First-principles data

Ta<sub>6</sub>MoIr (101) (I4/mmm), top layer Ta, then Ir by r2SCAN -> electron work function 4.0 eV
Ti<sub>2</sub>BN (001) (Cmcm), top layer Ti<sub>2</sub>BN, then Ti<sub>2</sub>BN by r2SCAN -> electron work function 3.4 eV
SrPtIn (001) (Pnma), top layer In, then Pt by r2SCAN -> electron work function 3.6 eV
Ge<sub>3</sub>SbSe<sub>6</sub> (001) (P2<sub>1</sub>/m), top layer a half-occupied layer of Se, then Se and Ge by r2SCAN+rVV10 -> electron work function 4.8 eV
ErZn2 (Imma), (001) surface, ending in 2 Zn over Er by r2SCAN -> electron work function 4.2 eV
Ba2Sc2Bi2S (I4/mmm), (101) surface, ending in Ba over Bi by r2SCAN+rVV10 -> electron work function 2.1 eV
CsNi<sub>2</sub>F<sub>6</sub> (100) (Fd-3m), top layer F, then 2 Ni by r2SCAN -> electron work function 5.2 eV
Ti6Co16Si7 (Fm-3m), (111) surface, ending in Co over 3 Si, Co, 3 Co, 3 Ti, 3 Co and CoSi4 by r2SCAN -> electron work function 4.2 eV
Nd<sub>2</sub>Zn<sub>6</sub>Ge<sub>3</sub> (0001) (P-62m), top layer Zn<sub>3</sub>Ge<sub>3</sub>, then Nd<sub>2</sub>Zn<sub>3</sub> by r2SCAN -> electron work function 4.9 eV
YScPt<sub>2</sub>Ga<sub>4</sub> (102) (Amm2), top layer a half-occupied layer of Sc, then Y by r2SCAN -> electron work function 3.0 eV
LaIrGe<sub>3</sub> (001) (I4mm), top layer a half-occupied layer of Ge, then 2 Ge by r2SCAN -> electron work function 4.9 eV
BaSn (001) (Cmcm), top layer BaSn, then BaSn by r2SCAN -> electron work function 3.0 eV
Mn<sub>7</sub>ZnN<sub>2</sub> (101) (P4/mmm), top layer Mn<sub>2</sub>N, then 2 Mn by r2SCAN -> electron work function 4.1 eV
NbCo2B (P21/c), (010) surface, ending in 2 Co over NbB by r2SCAN -> electron work function 4.4 eV
Mg4RhPd (P4/mmm), (100) surface, ending in half a plane of Mg2Pd over Mg2Rh by r2SCAN -> electron work function 3.7 eV
Mg<sub>2</sub>TiIr<sub>5</sub>B<sub>2</sub> (210) (P4/mbm), top layer Mg, then Ir<sub>2</sub>B<sub>2</sub> by r2SCAN -> electron work function 4.2 eV